Computed values

MgSnGeTe3 [P3m1]
functional: r2SCAN+rVV10
mass per unit volume: 5.88 g/cm^3
energy above the convex hull of competing phases: 59 meV per atom
cohesive energy per atom: 3.21 eV atom⁻¹

AgLi5As2 [P-4m2, #115]
functional: HSE06
enthalpy of formation: -0.7 eV atom⁻¹

Ag2LiCs3Te3 [P3m1, #156], start: r²SCAN
functional: G0W0@r2SCAN
minimum over k of Ec(k) − Ev(k) in r2SCAN-based G0W0: 1.85 eV
direct QP gap minus fundamental QP gap (G_0W_0 from r2SCAN): 0.00 eV

ZnCo2O4 (zinc cobaltite) [P2/m, #10]
functional: r2SCAN+U
enthalpy of formation: -1.3 eV atom⁻¹

CdCa2SrO4 [Cmmm, #65]
functional: r2SCAN
maximum eigenvalue of the hole effective-mass tensor: 1.889 mₑ
splitting between the top two valence bands at the VBM: 0.09 eV

NaGeP [R3m]
functional: PBE
enthalpy of formation: -0.3 eV atom⁻¹

VO(OH)2 [Amm2]
functional: r2SCAN+rVV10
volume: 8 Å3/atom

B2 RuSc
functional: r2SCAN+rVV10
net magnetic moment μ: 0.0 Bohr magnetons per atom

Nb2SeS3 [P-3m1]
functional: r2SCAN
mass per unit volume: 4.73 g/cm^3
energy above the convex hull of competing phases: 44 meV per atom
cohesive energy per atom: 5.16 eV atom⁻¹
electronic DOS g(EF): 0.58 per eV per atom

UO3 [P-3m1], temperature: 300
functional: r2SCAN+rVV10
κ_lat along the highest-conductivity axis (T = 300 K, r2SCAN+rVV10): 7.5 W/(m·K)
lowest directional κL at 300 K (r2SCAN, phonon BTE): 1.06 W/(m·K)
κ_lat anisotropy (most conductive over least conductive direction) at T = 300 K in r2SCAN with a dispersion correction: 7.0
direction-averaged phonon thermal conductivity of the isotopically pure crystal at 300 K from the Boltzmann transport equation with r2SCAN: 5.33 W/(m·K)
mean phonon Γ/ω (r2SCAN+vdW, 300 K): 2.5 %
Wigner coherence term as a fraction of the total lattice thermal conductivity at 300 K (r2SCAN, Boltzmann transport): 6 %

ZnLiNaO2 [P3m1, #156]
functional: r2SCAN
net magnetic moment μ: 0.0 Bohr magnetons per atom

SrHF (strontium hydride fluoride) [P-62m, #189]
functional: the Bethe-Salpeter equation (on r2SCAN's bands)
Bethe-Salpeter binding energy Eb of the first singlet exciton: 0.912 eV
energy separation from S1 to the first bright excitonic state: 0.000 meV
splitting between the lowest singlet and the first non-dark singlet: 0.000 meV
first bright exciton's total oscillator strength: 5.21 per nm³
oscillator strength f of the lowest-energy bright exciton, maximized over light polarization: 7.8 per nm³
exciton singlet–triplet splitting: 413.8 meV